Calculated properties

Compound & Case & Functional & Remark & Calculated band gap Eg of the slab prior to recoil [eV] \\
\hline
Si0.5Ge0.5(100)-(2×1), with one H on each dimer atom, then modified (added O: 6.5 per nm²) & recoil ejection of SiH from the surface, kick along the outward normal to the group SiH as a whole, which has 3 Si-O bonds to the surface and whose Si lies 1.21 Å below the highest atom, 1.22 nm² cell at 0 K & DFT (r2SCAN) & on a coarse k-mesh that may miss the band edges & 1.89 \\
β-Si3N4(0001) with 6.0 F and 6.0 NH per nm² & recoil ejection of H from the surface, kick 25° from the outward normal at a random open azimuth to the H atom, which has 1 H-N bond to the surface and lies 0.45 Å below the highest atom, 1.50 nm² cell at 0 K & DFT (r2SCAN) & on a coarse k-mesh that may miss the band edges & 4.95 \\